Calculated properties

Mo9Zn7Al20 (space group C2/m), (023)-oriented surface by learned potential, on a structure that it relaxed and DFT didn't → hydrogen adsorption energy predicted by a machine-learning interatomic potential on a structure optimised by the potential rather than by DFT -0.58 eV, nitrogen adsorption energy predicted by a machine-learning interatomic potential on a structure optimised by the potential rather than by DFT -1.09 eV, ΔE_H* − ΔE_N* (ML potential, geometry relaxed by the same potential and not by DFT) 0.51 eV
Sr2Ga2Ge2O (space group P6_3/mmc) by HSE → theoretical E_g (direct) 0.86 eV, theoretical E_g (with SOC) 0.57 eV
Mn6Ge (space group C2/m) by r²SCAN → formation enthalpy -0.06 eV/atom
Mo2Ni3Si (space group P63/mmc) by r²SCAN (remark: the magnetic order is undecided) → maximum magnetic moment on an individual atom 0.42 μ_B, volume magnetization μ_0M 0.23 T, absolute value of the spin polarization at E_F 16 %, ferromagnetic stabilization energy relative to the lowest competing magnetic order 0.0 meV per magnetic atom
Co3Pt4Si (space group Cmmm) by r²SCAN → formation enthalpy -0.29 eV/atom
Sr2Gd5Sb3Te4 (space group I4/mmm) by r²SCAN → formation enthalpy -1.60 eV/atom
LaZr3C2N2 (space group R-3m), (01-18)-oriented surface by r²SCAN → r2SCAN energy change on adsorption of NH3 without dissociation -0.73 eV
AgCuReCl6 (space group P2_1) by HSE → theoretical E_g (direct) 2.33 eV, theoretical E_g (with SOC) 2.17 eV
Be7H12F2 (space group P3_2) by HSE → theoretical band gap E_g 7.25 eV
NbO(AsO4) (space group P4/n) by r²SCAN+rVV10 → formation enthalpy -2.16 eV/atom
Si33C31 (space group Pm) by r²SCAN → electronic dielectric permittivity ε_el (r2SCAN meta-GGA) 6.92
NaSn2Sb2 (space group R-3m) by r²SCAN+rVV10 → formation enthalpy -0.20 eV/atom